{"formula": "a shorted capacitor of wurtzite Al0.86Sc0.14N (0001) between Ta(111) electrodes", "case": "8 cation planes thick, ordered alloy with zigzag chains of the rarer cation, bcc Ta strained to fit the film, abrupt single-domain model, planes counted from the interface that the polarization points away from", "xc": "r2SCAN+rVV10", "remark": "not checked against measurements; an electrode reconstructed", "PDOS of cation plane 1 at the Fermi level [per eV per cation]": 0.013, "PDOS of cation plane 2 at the Fermi level [per eV per cation]": 0.0013, "PDOS of cation plane 3 at the Fermi level [per eV per cation]": 0.00015, "PDOS of cation plane 4 at the Fermi level [per eV per cation]": 3.4e-05, "PDOS of cation plane 5 at the Fermi level [per eV per cation]": 0.00014, "PDOS of cation plane 6 at the Fermi level [per eV per cation]": 0.00074}